First-principles data

crystal	system	theory	remark	C 1s XPS peak position on a binding-energy scale zeroed at the adsorbate-free surface's vacuum level and calibrated with one measured line [eV]
amorphous SiO₂ surface at a coverage of 4.1 Si-CH₃ groups per nm²	C atom (in a molecule with no bond to the surface; bonded to 3 H and O; one of 3 alike) of intact adsorbed SiPh(OMe)3, coverage 0.69 per nm²	HSE06 ΔSCF on r2SCAN+rVV10 geometries	its lab check passed, but had no case like this; one small patch, and a learned potential made the glass	291.50